DFT-LDA gives CdZn4Te4S (space group I-4) a conduction-band effective mass of 0.09 m_0.
HSE06 hybrid DFT predicts that Ti4Cu (space group I4/m, #87) has a DOS within ~0.2 eV of EF of 1.000 states/eV per atom.
PBE0 gives pyrite-type ruthenium disulphide (space group Pa-3, #205) (at 6 GPa) a computed smallest direct gap of 2.933 eV. When RuS2 (Pa-3) at ambient pressure is measured, the smallest direct gap is 1.85 eV.
LMBJ predicts that ZrAuGa (space group F-43m) has a computed smallest direct gap of 0.681 eV.